We ran r2SCAN on Ta2Nb3V2B4C4 (Immm) and found that its decomposition energy (negative if stable) is -16 meV atom⁻¹ and its N(EF) is 0.19 per eV per atom. When Ge2Nb9S6 (P-62m) is calculated with r2SCAN, the decomposition energy (negative if stable) is 64 meV atom⁻¹ and the N(EF) is 0.52 per eV per atom. When Ca4Ta2O9 (P2_1/c) is calculated with r2SCAN, the decomposition energy (negative if stable) is -32 meV atom⁻¹. We ran r2SCAN+rVV10 on Hg8ZnTe9 (C2) (remark: with spin-orbit coupling) and found that its decomposition energy (negative if stable) is 38 meV atom⁻¹. We ran r2SCAN on LaPd6Sn (Fm-3m) and found that its decomposition energy (negative if stable) is 19 meV atom⁻¹ and its N(EF) is 0.27 per eV per atom. We ran r2SCAN+rVV10 on KPtGa4Ge2 (P4/mmm) and found that its decomposition energy (negative if stable) is 40 meV atom⁻¹ and its N(EF) is 0.26 per eV per atom. We ran r2SCAN on Ag7Zr4O12 (P31m) and found that its decomposition energy (negative if stable) is 83 meV atom⁻¹ and its N(EF) is 0.34 per eV per atom. We ran r2SCAN+rVV10 on Li3ThSnAs3 (R-3m) and found that its decomposition energy (negative if stable) is 0 meV atom⁻¹. We ran r2SCAN+rVV10 on Ta26W3Bi (P4/mmm) (remark: with spin-orbit coupling) and found that its decomposition energy (negative if stable) is 61 meV atom⁻¹. When Ni3In2Sb (P-6m2) is calculated with r2SCAN, the decomposition energy (negative if stable) is 8 meV atom⁻¹ and the N(EF) is 0.35 per eV per atom. We ran r2SCAN+rVV10 on CsHf20HTe8 (Pmm2) (remark: with spin-orbit coupling) and found that its decomposition energy (negative if stable) is 51 meV atom⁻¹. We ran r2SCAN+rVV10 on SrPbTe2 (I4_1/amd) and found that its decomposition energy (negative if stable) is 14 meV atom⁻¹. When MnRuGa2 (I4/mmm) is calculated with r2SCAN, the decomposition energy (negative if stable) is 41 meV atom⁻¹ and the N(EF) is 0.28 per eV per atom. When CrZr31O15N33 (P1) is calculated with r2SCAN, the decomposition energy (negative if stable) is 36 meV atom⁻¹ and the energy of cohesion is 7.05 eV per atom. When In2SiF6 (Fm-3m) is calculated with r2SCAN, the decomposition energy (negative if stable) is 23 meV atom⁻¹. When TlBaCaY(C2O4)4·8H2O (I-4) is calculated with r2SCAN+rVV10, the decomposition energy (negative if stable) is 37 meV atom⁻¹.